Calculated properties

Formula & Case & Theory & Remark & log10 of the W(110)/SiOCH uptake rate ratio at 150 °C & log10 of the W(110)/SiOCH uptake rate ratio at 250 °C & log10 of the W(110)/SiOCH uptake rate ratio at 350 °C \\
\hline
pristine W(110) against a methylated amorphous SiO$_2$ model of SiOCH bearing 2.8 Si-CH$_3$ and 1.4 OH groups per nm² & initial uptake of tetrakis(dimethylamido)hafnium with no inhibitor, p$_{precursor}$ = 10 Pa & transition-state theory on rev-vdW-DF2//r²SCAN+rVV10 (no better than guessing on published processes) & this method missed its lab check on sticking probabilities; first steps on ideal surfaces, not a film's selectivity; one patch of a glass that a learned potential made; the slab may have a lower form; this approach missed its lab check on selectivity; uptake on SiOCH may be too high; uptake on W(110) may be too high & 0.0 & 0.0 & 0.0 \\